Computed values

Br at the Mo Σ3 (112) symmetric tilt GB with [1-10] tilt axis (bcc), solute coverage of one atom per 0.73 nm² / DFT-r2SCAN (remark: only its sign was checked against measurements) / Rice-Wang change in work of separation per solute atom, solute at its most stable site on either fracture surface (negative if embrittling): -6.13 eV / change in the Griffith work of interfacial separation due to the solute (most stable site on either fracture surface): -1.35 J m⁻²
In at the Σ7 symmetric tilt GB with (321) boundary plane and [-111] rotation axis in fcc Cu, solute coverage of one atom per 0.96 nm² / DFT-r2SCAN (remark: only its sign was checked against measurements) / Rice-Wang embrittlement energy per solute atom, signed negative for embrittlers and positive for cohesion enhancers, solute not redistributed after cleavage: -0.43 eV / work of separation with solute minus that without, per area (solute not moved to another surface site after cleavage): -0.07 J m⁻²